First-principles data

Crystal  Symmetry  Theory  Theoretical mTASK lowest direct band gap minus fundamental band gap [eV]
Fe2TiSi  Fm-3m  mTASK  0.05